First-principles data

With r2SCAN, we obtain for a substitutional Ge impurity at the W site (Ge_W) in monoclinic WZnO4 (1 out of 4) a net spin magnetic moment per cell of 2 Bohr magnetons and a largest local magnetic moment (spin contribution) of 0.749 Bohr magnetons.
With HSE06, we obtain for a substitutional O impurity at the N site (O_N) (site 6 of 7) in VZrHf5N7 (No. 160) (4.76% O-doped) a net spin magnetic moment per cell of 7.167 Bohr magnetons and a largest local magnetic moment (spin contribution) of 2.077 Bohr magnetons.
With PBEsol, we obtain for a neutral In vacancy defect (Vac_In) (site 4 of 7) in ordered In0.875Al0.125P0.875As0.125 (No. 6) (32-site supercell) (remark: doubtful) a net spin magnetic moment per cell of 0.223 Bohr magnetons and a largest local magnetic moment (spin contribution) of 0.038 Bohr magnetons.
With PBEsol+SOC, we obtain for a substitutional Re impurity at the Si site (Re_Si) (site 1 of 5) in SiC (No. 156) (1 out of 20) (remark: doubtful: the moment doesn't fit the electron count, so bands are partly filled on this k-mesh) a net spin magnetic moment per cell of 0.730 Bohr magnetons, a largest local magnetic moment (spin contribution) of 0.451 Bohr magnetons and a maximum absolute local orbital moment of 0.025 Bohr magnetons.
Calculations on a substitutional W impurity at the Y site (W_Y) in wakefieldite (VYO4) (1 out of 6) with HSE06 (remark: doubtful) yield a net spin magnetic moment per cell of 1.996 Bohr magnetons and a largest local magnetic moment (spin contribution) of 0.908 Bohr magnetons.
With r2SCAN, we obtain for Mg substituting for Ta in Ta2VO6 (P42/mnm) (1 in 8) (remark: not the ground state) a net spin magnetic moment per cell of 9 Bohr magnetons and a largest local magnetic moment (spin contribution) of 1.924 Bohr magnetons.
Calculations on a substitutional Pb impurity at the Ga site (Pb_Ga) in GaCuO2 (No. 33) (1 out of 8) with r2SCAN yield a net spin magnetic moment per cell of 1 Bohr magnetons and a largest local magnetic moment (spin contribution) of 0.373 Bohr magnetons.
Calculations on Ge substituting for As in Ba2ScAsO6 (Fm-3m) (1 in 4) with r2SCAN+rVV10 (remark: doubtful) yield a net spin magnetic moment per cell of 0.330 Bohr magnetons and a largest local magnetic moment (spin contribution) of 0.030 Bohr magnetons.